Computed values

With HSE06 ΔSCF on r²SCAN geometries, we obtain for the O atom (of those within 4 Å) whose 1s level changes most at interstitial H (charge -1) in InGaZnO$_4$ (amorphous) (remark: not checked against measurements; a learned potential made the glass; without the cell's charged background, about 0.2 eV higher per unit of positive charge; some sites aren't minima in HSE06; some sites include a lasting rearrangement of the glass; most sites probably have a lower form) a mean O 1s core-level binding-energy shift over 63 sites (relative to the O mean in the defect-free film) of -0.33 eV, a minimum ΔE$_B$(O 1s) over 63 sites, referenced to the mean for O in the defect-free film of -1.24 eV, an O 1s core-level binding energy shift relative to the O average in the defect-free film (maximum over 63 sites) of 0.85 eV, an O 1s core-level binding energy shift relative to the O average in the defect-free film, averaged over the 3 sites bonded to 2 Ga and 1 Zn of -0.33 eV, an O 1s core-level binding energy shift relative to the O average in the defect-free film, averaged over the 4 sites bonded to 1 Ga and 2 Zn of -0.48 eV and an O 1s core-level binding energy shift relative to the O average in the defect-free film, averaged over the 8 sites bonded to 2 In and 1 Ga of -0.63 eV. Calculations on a Si vacancy adjacent to S replacing O in quartz (SiO$_2$) (P3$_2$21) (charge +2, atom: O with 3 Si at 1.77 to 1.82 Å, 1.8 Å from the defect) with PBEsol ΔSCF on r²SCAN geometries (remark: such values missed their lab check; an unsure alignment) yield an O 1s XPS chemical shift relative to the defect-free host of 3.37 eV.